* Bi2CuNbO6 in P21/c: r²SCAN shifted to the HSE06 gap theoretical absorption edge offset above E_g 0.29 eV, photon energy hν at the 10 per micron onset of direct absorption 3.05 eV, 589 nm absorption coefficient due to k-conserving transitions 0.00 per μm, photovoltaic efficiency limit of a 0.5 μm film from direct optical transitions 6.5 %